Simulation summary

## N₈Ti₇Zr [#225], Sb in dilute solid solution
r²SCAN results
heat of solution of Sb on N's site: 6.53 eV
heat of solution of Sb on N's site at saturation: 7.18 eV
change of volume by one atom of Sb on N's site: 21.6 Å³